{"compound": "K₃BiNi₂O₆", "space_group": "C2/m", "method": "r2SCAN+U shifted to the HSE06 gap", "RI (λ = 589 nm, ⊥ ab plane)": 1.94, "589 nm refractive index along an indicatrix axis inclined at 27° to a": 2.10, "RI at 589 nm (vibration direction 27° from b)": 2.11}
{"compound": "BiFeSbO₆", "space_group": "P312", "method": "r2SCAN+U", "avg. Im ε_inter for λ from 800 to 2500 nm": 6.7}
{"compound": "CuMnCl₆", "space_group": "C2/m", "method": "r2SCAN+U+rVV10", "formation energy per atom [eV atom⁻¹]": -0.83}
{"compound": "K₂U₂TiSe₆", "space_group": "C2/m", "method": "r2SCAN+rVV10", "plasma frequency [eV]": 1.02, "root-mean-square Fermi velocity [×10⁵ m/s]": 2.33, "ρλ [×10⁻¹⁶ Ω m²]": 120, "lowest free-carrier plasma energy [eV]": 0.09, "ħω_p (max) [eV]": 1.31, "ρλ product along the best axis [×10⁻¹⁶ Ω m²]": 73.3}
{"compound": "CaMg₃O₄", "space_group": "Cmmm", "method": "r2SCAN meta-GGA", "B/G ratio": 1.38, "longitudinal sound velocity [km/s]": 9.14, "shear-wave speed cs [km/s]": 5.55, "average speed of sound [km/s]": 6.14, "Debye temperature θD [K]": 835, "minimum lattice thermal conductivity κ_min [W/mK]": 2.4}
{"compound": "Li₂Mg₅H₁₂", "space_group": "C2/m", "method": "r2SCAN shifted to the HSE06 gap", "energy at which direct absorption first reaches 1 per micrometre [eV]": 3.74, "computed excess of the optical onset over the energy gap [eV]": 0.88, "energy at which direct absorption first reaches 10 per micrometre [eV]": 4.91, "direct-transition absorption coefficient α(589 nm) [per μm]": 0.00, "maximum theoretical PV efficiency for a 0.5-micrometer-thick absorber (direct absorption only) [%]": 0.5}
{"compound": "SrPdSb", "space_group": "P6̄m2", "method": "r2SCAN+rVV10", "ε″ (interband, 0.5 eV)": 0.61, "ε″ (interband, 0.75 eV)": 11, "ε″ (interband, 1 eV)": 19, "ε″ (interband, 1.25 eV)": 2.4, "ε″ (interband, 1.5 eV)": 0.63, "ε″ (interband, 2 eV)": 7.5}
{"compound": "V12NiPt3", "space_group": "Pmmm", "method": "r2SCAN meta-GGA", "plasma frequency [eV]": 2.19, "root-mean-square Fermi velocity [×10⁵ m/s]": 1.53, "ρλ [×10⁻¹⁶ Ω m²]": 17.8, "lowest free-carrier plasma energy [eV]": 2.00, "ħω_p (max) [eV]": 2.35, "ρλ product along the best axis [×10⁻¹⁶ Ω m²]": 16.0}
{"compound": "Ta₂Mn₃Os", "space_group": "R3̄m", "method": "r2SCAN meta-GGA", "Mn spin moment magnitude (with SOC) [μ_B]": 2.53}
{"compound": "La₃GaAl₃", "space_group": "C2/m", "method": "r2SCAN meta-GGA", "formation energy per atom [eV atom⁻¹]": -0.50}
{"compound": "LaYSc₄", "space_group": "Cmcm", "method": "r2SCAN meta-GGA", "partial DOS of La 5d states at EF per eV and La atom": 0.65, "partial DOS of La 4f states at EF per eV and La atom": 0.20, "partial DOS of Y 4d states at EF per eV and Y atom": 0.68, "partial DOS of Sc 3d states at EF per eV and Sc atom": 1.20}
{"compound": "Pd2MnAl", "space_group": "P4/mmm", "method": "r2SCAN meta-GGA", "resistivity–mean free path product along the worst axis [×10⁻¹⁶ Ω m²]": 19.0}
{"compound": "Ca₅Au₆In", "space_group": "Immm", "method": "r2SCAN meta-GGA", "C_abs/V of a small sphere in water (400–700 nm) [μm²/μm³]": 31, "C_abs/V of a small sphere in water (700–1350 nm) [μm²/μm³]": 4.0}
{"compound": "Ca₂IrPdP₂", "space_group": "Pmc2₁", "method": "r2SCAN meta-GGA", "elastic modulus c11 [GPa]": 114, "elastic modulus c12 [GPa]": 56.6, "elastic modulus c13 [GPa]": 47.7, "elastic modulus c22 [GPa]": 223, "elastic modulus c23 [GPa]": 91.9, "elastic modulus c33 [GPa]": 196}
{"compound": "Sr₆CaMn₄O₁₃", "space_group": "P2₁", "method": "r2SCAN+U", "hole effective mass at 2 degrees from the crystallographic c direction [m₀]": 13}
{"compound": "RbMoCl6", "space_group": "Cm", "method": "r2SCAN+U+rVV10", "effective mass of electrons at an angle of 4° to the normal of the ab plane [m₀]": 2.1, "conduction-band effective mass along b [m₀]": 3.4, "electron effective mass me* at 4° from a [m₀]": 3.5}